First-principles data

DFT (LDA) gives AsGa<sub>2</sub>In<sub>3</sub>Sb<sub>4</sub> (space group #44) (remark: doubtful: it includes the strain energy of another functional's geometry) a ΔE<sub>f</sub> of -0.10 eV/atom. DFT (LDA) predicts that AsNa<sub>2</sub>Rb (space group #59) (remark: doubtful: it includes the strain energy of another functional's geometry) has a ΔE<sub>f</sub> of -0.39 eV/atom. MS-B86bl gives AsGa<sub>4</sub>N<sub>2</sub>P (space group #8) (remark: doubtful: it includes the strain energy of another functional's geometry) a ΔE<sub>f</sub> of -0.05 eV/atom. DFT-PBEsol gives germylrubidium (RbGeH<sub>3</sub>) (space group #11) a ΔE<sub>f</sub> of -0.16 eV/atom. DFT-PBEsol gives Bi<sub>6</sub>PSbSi<sub>4</sub>Zn<sub>4</sub> (space group #1) a ΔE<sub>f</sub> of 0.17 eV/atom. DFT-r2SCAN gives IrW<sub>3</sub> (space group #223) a ΔE<sub>f</sub> of -0.01 eV/atom. BEEF-vdW predicts that ZrMn6AlIn5 (space group P-6m2) (remark: doubtful: it includes the strain energy of another functional's geometry) has a ΔE<sub>f</sub> of 0.06 eV/atom. DFT (LDA) gives Ba<sub>2</sub>IrO<sub>4</sub> (space group #139) (remark: doubtful: it includes the strain energy of another functional's geometry) a ΔE<sub>f</sub> of -2.31 eV/atom.